Simulation summary

When the reaction NH3(g) + CH3* → NH2* + CH4(g) (exchange with a surface group; the molecule's H atom bonds to the surface group's C atom, and the rest of the molecule stays on the surface) at a surface In atom on otherwise clean InN(11-20) surface (neighbouring N site occupied by H, cell area 1.40 nm²) is calculated with r2SCAN+rVV10, the q_Bader of the reacting In atom at the TS is 1.56 e, the q_Bader of the reacting C atom at the TS is -0.44 e, the q_Bader of the reacting N atom at the TS is -1.20 e and the q_Bader of the reacting H atom at the TS is 0.35 e.